Computed values

Task: estimate the DFT-PBE result for orthorhombic FeMgO2 (Pmmm) (under biaxial strain of +0.5% in the (001) plane).
Answer: calculated electronic band gap 0.00 eV

Q: What does MACE-MPA-0 (machine-learned potential) give for CaZn5O6 (Cm)?
A: The bulk elastic modulus is 112 GPa.